Computed values

According to PET-OMAD-S (machine-learned potential), Cd1 S2 Se3 Te1 Zn5 (Cm) has a formation energy of -0.62 eV atom⁻¹.